First-principles data

crystal & system & method & remark & mean Br-La ICOHP for added Br bonded to 3 La [eV] & mean bromine–lanthanum bond order (ICOBI) for added bromine bound to 3 La \\
\hline
a rearranged form of hydroxylated hexagonal La2O3(0001), with OH, after replacing 5.0 OH per nm² by Br & 1.20 nm² cell & r2SCAN+rVV10 & a rebuilt layer, which a real surface needn't reach; from a provisional projection & -2.11 & 0.36 \\